Calculated properties

We ran DFT (PBEsol) on AgSb (space group P2$_{1}$/m) and found that its electron-phonon coupling strength λ is 1.011 and its mean free path of electrons at 300 K is 5.455 nm.

When AlCa$_{2}$Si (space group Amm2) (in the Ca$_{2}$GaSi lattice) is calculated with DFT (PBEsol), the electron-phonon coupling strength λ is 0.201 and the mean free path of electrons at 300 K is 8.694 nm.

We ran DFT (r2SCAN) on RuO$_{2}$ (space group P4$_{2}$/mnm) (under uniaxial strain of +1.5% in the [100] direction) and found that its electron-phonon coupling strength λ is 0.645 and its mean free path of electrons at 300 K is 5.389 nm.

We ran DFT (PBEsol) on CdCu$_{3}$ (space group Pm-3m) and found that its electron-phonon coupling strength λ is 0.224 and its mean free path of electrons at 300 K is 21.82 nm.

We ran DFT (r2SCAN) on Cu$_{3}$Rh (space group Cmmm) and found that its electron-phonon coupling strength λ is 0.291 and its mean free path of electrons at 300 K is 10.09 nm.

We ran DFT (PBEsol) on InZnAuY (space group F-43m) (in the ScAuZnIn lattice) and found that its electron-phonon coupling strength λ is 0.337 and its mean free path of electrons at 300 K is 11.38 nm.

We ran DFT (r2SCAN) on Ba2GaSi (space group Amm2) (remark: doubtful) and found that its electron-phonon coupling strength λ is 1.124 and its mean free path of electrons at 300 K is 1.811 nm.

We ran DFT (r2SCAN) on La$_{4}$N$_{3}$ (space group Pm-3m) and found that its electron-phonon coupling strength λ is 0.555 and its mean free path of electrons at 300 K is 4.312 nm.

When Zn$_{2}$CuLi (space group Immm) is calculated with DFT (r2SCAN), the electron-phonon coupling strength λ is 0.348 and the mean free path of electrons at 300 K is 17.64 nm.

We ran DFT (PBEsol) on PdCu3 (space group Cmcm) and found that its electron-phonon coupling strength λ is 0.123 and its mean free path of electrons at 300 K is 29.98 nm.

We ran DFT (PBEsol) on Heusler AlRu$_{2}$Ti (space group Fm-3m) and found that its electron-phonon coupling strength λ is 0.495 and its mean free path of electrons at 300 K is 4.107 nm.

We ran DFT (r2SCAN) on Ru$_{2}$Ta$_{2}$CN (space group Pm) and found that its electron-phonon coupling strength λ is 1.020 and its mean free path of electrons at 300 K is 1.578 nm.

When Al$_{3}$CuLu$_{2}$ (space group Cm) is calculated with DFT (r2SCAN), the electron-phonon coupling strength λ is 0.430 and the mean free path of electrons at 300 K is 5.207 nm.

We ran DFT (r2SCAN) on ZnWTi$_{2}$ (space group Fm-3m) and found that its electron-phonon coupling strength λ is 0.705 and its mean free path of electrons at 300 K is 3.316 nm.

We ran DFT (r2SCAN) on Mo2CoP (space group Amm2) (remark: doubtful) and found that its electron-phonon coupling strength λ is 0.212 and its mean free path of electrons at 300 K is 9.089 nm.

When NiTiSi$_{4}$ (space group P4/mmm) (-0.8% biaxial strain parallel to (100)) is calculated with DFT (r2SCAN), the electron-phonon coupling strength λ is 0.235 and the mean free path of electrons at 300 K is 11.02 nm.

We ran DFT (r2SCAN) on MoZr$_{2}$CN (space group C2) (remark: doubtful) and found that its electron-phonon coupling strength λ is 0.367 and its mean free path of electrons at 300 K is 3.963 nm.

When MoNbV$_{6}$ (space group Amm2) is calculated with DFT (r2SCAN), the electron-phonon coupling strength λ is 1.343 and the mean free path of electrons at 300 K is 1.616 nm.

When MoNb$_{2}$TaP$_{4}$ (space group Pmm2) is calculated with DFT (r2SCAN), the electron-phonon coupling strength λ is 0.280 and the mean free path of electrons at 300 K is 6.714 nm.

We ran DFT (r2SCAN) on ZrTa$_{2}$C$_{3}$ (space group Immm) and found that its electron-phonon coupling strength λ is 0.710 and its mean free path of electrons at 300 K is 4.930 nm.

When Zr2CuB2 (space group Cmmm, No. 65) (in the Ti2CuB2 lattice) is calculated with DFT (PBEsol), the electron-phonon coupling strength λ is 0.314 and the mean free path of electrons at 300 K is 8.989 nm.

We ran DFT (PBEsol) on Zn$_{2}$ZrMg (space group Fm-3m) and found that its electron-phonon coupling strength λ is 0.207 and its mean free path of electrons at 300 K is 13.35 nm.

We ran DFT (r2SCAN) on ordered Ti$_{1.5}$Hf$_{0.5}$CN (space group Cmmm) and found that its electron-phonon coupling strength λ is 0.579 and its mean free path of electrons at 300 K is 5.615 nm.

We ran DFT (PBEsol) on WNb (space group Cmmm) and found that its electron-phonon coupling strength λ is 0.272 and its mean free path of electrons at 300 K is 16.31 nm.

We ran DFT (PBEsol) on V$_{3}$B$_{4}$ (space group Immm) and found that its electron-phonon coupling strength λ is 0.258 and its mean free path of electrons at 300 K is 10.45 nm.

When ZnCuSi (space group F-43m) (on the lattice of AuCuSi) is calculated with DFT (r2SCAN), the electron-phonon coupling strength λ is 0.432 and the mean free path of electrons at 300 K is 11.45 nm.

We ran DFT (r2SCAN) on MgTiNi4 (space group F-43m) and found that its electron-phonon coupling strength λ is 0.166 and its mean free path of electrons at 300 K is 6.448 nm.

We ran DFT (PBEsol) on SnMoTa$_{3}$P$_{3}$ (space group Amm2) (remark: doubtful) and found that its electron-phonon coupling strength λ is 0.409 and its mean free path of electrons at 300 K is 3.447 nm.

When HfNbN (space group Pmn21) is calculated with DFT (r2SCAN), the electron-phonon coupling strength λ is 0.172 and the mean free path of electrons at 300 K is 11.93 nm.

We ran DFT (r2SCAN) on Al$_{3}$CuAgPt (space group Pmm2) and found that its electron-phonon coupling strength λ is 0.462 and its mean free path of electrons at 300 K is 10.17 nm.

We ran DFT (PBEsol) on AuLa (space group Cmcm) and found that its electron-phonon coupling strength λ is 0.342 and its mean free path of electrons at 300 K is 7.235 nm.

We ran DFT (PBEsol) on Ta3Ru (space group Pm-3n) and found that its electron-phonon coupling strength λ is 0.395 and its mean free path of electrons at 300 K is 5.290 nm.